Simulation summary

RPBE predicts that W (space group Im-3m) (in shear on (110) along [1-10], other stresses relaxed) (remark: not checked against measurements) has an engineering shear strain at the peak stress of 15.8 %.
r²SCAN gives hexagonal Ga1 N1 (space group #186) (wurtzite structure, in shear on (0001) along [2-1-10], other stresses relaxed) (remark: not checked against measurements) an engineering shear strain at the peak stress of 31.5 %.